Calculated properties

## diamond-cubic germanium (space group Fd3̄m, #227), Fe on a lattice site, at the measured lattice, charge -2, spin 2, about D2d symmetry, nucleus: Ge with 4 Ge at 2.44 to 2.45 Å, 6.18 Å from the atom with the most spin, mean of 8 alike
PBEsol on HSE06 geometries results
remark: another electronic state than HSE06's; the isotropic part lacks core polarization
a_iso(⁷³Ge): -3.10 MHz
⁷³Ge dipolar hyperfine constant T (A∥ = a_iso + 2T): -0.17 MHz

## wurtzite AlN (space group P63mc), Ge on Al's site next to Zn on Al's site, charge +1, spin 1/2, about C1 symmetry, nucleus: Ge with 4 N at 1.83 to 1.88 Å, part of the defect, 3.76 Å from the atom with the most spin
PBEsol on HSE06 geometries results
remark: the isotropic part lacks core polarization
a_iso(⁷³Ge): 0.90 MHz
⁷³Ge dipolar hyperfine constant T (A∥ = a_iso + 2T): -0.04 MHz

## rutile GeO2 (space group P42/mnm), Cr on Ge's site, charge +1, spin 1/2, about D2h symmetry, nucleus: Ge with 6 O at 1.87 to 1.96 Å, 3.46 Å from the atom with the most spin, mean of 4 alike
DD-PBE0 on HSE06 geometries results
remark: the isotropic part lacks core polarization
a_iso(⁷³Ge): -3.12 MHz
⁷³Ge dipolar hyperfine constant T (A∥ = a_iso + 2T): -0.25 MHz

## hexagonal gallium nitride, Mn–Ge defect pair (Mn_Ga–Ge_Ga), charge +1, spin 2, about C1 symmetry, nucleus: Ge with 4 N at 1.85 to 1.89 Å, part of the defect, 3.24 Å from the atom with the most spin
DD-PBE0 on HSE06 geometries results
remark: the isotropic part lacks core polarization
a_iso(⁷³Ge): -2.02 MHz
⁷³Ge dipolar hyperfine constant T (A∥ = a_iso + 2T): -0.11 MHz

## β-Ga2O3 (space group C2/m), Ge on Ga's site next to interstitial O, charge 0, spin 1/2, on the Ga site with 4 O at a mean 1.84 Å, about C1 symmetry, nucleus: Ge with 5 O at 1.79 to 1.88 Å, part of the defect, 1.88 Å from the atom with the most spin
r2SCAN on HSE06 geometries results
remark: this charge is never the stable one; the isotropic part lacks core polarization
a_iso(⁷³Ge): 9.72 MHz
⁷³Ge dipolar hyperfine constant T (A∥ = a_iso + 2T): -0.30 MHz

## zinc-blende Si₀.₅Ge₀.₅, Y at the Si position, an ordered alloy, charge 0, spin 1/2, about Cs symmetry, nucleus: Ge with 3 Si at 2.37 to 2.39 Å and 1 Y at 2.82 Å, part of the defect and with the most spin
PBEsol on HSE06 geometries results
remark: sensitive to the k-mesh; rough, as it's sensitive to the k-mesh; the isotropic part lacks core polarization
a_iso(⁷³Ge): -46.1 MHz
⁷³Ge dipolar hyperfine constant T (A∥ = a_iso + 2T): -7.95 MHz

## cubic Y2O3 (space group Ia-3), Ge on Y's site next to N on O's site, charge -1, spin 1/2, on the Y site with 6 O at a mean 2.28 Å, about C1 symmetry, nucleus: Ge with 1 N at 1.82 Å and 2 O at 1.91 to 1.95 Å, part of the defect and with the most spin
hybrid DFT (HSE06) results
remark: this charge is never the stable one; the isotropic part lacks core polarization
a_iso(⁷³Ge): -687 MHz
⁷³Ge dipolar hyperfine constant T (A∥ = a_iso + 2T): -18.6 MHz

## α-Al2O3 (space group R-3c), Ge on Al's site next to interstitial O, charge 0, spin 1/2, about C1 symmetry, nucleus: Ge with 6 O at 1.83 to 2.03 Å, part of the defect, 2.77 Å from the atom with the most spin
PBEsol on HSE06 geometries results
remark: this charge is never the stable one; the isotropic part lacks core polarization
a_iso(⁷³Ge): 8.59 MHz
⁷³Ge dipolar hyperfine constant T (A∥ = a_iso + 2T): 0.18 MHz